compound; case; theory; ionisation energy [eV]
(1 0 0) monoclinic aluminium niobate surface; 5.8 Å thin film; DFT (PBE); 7.49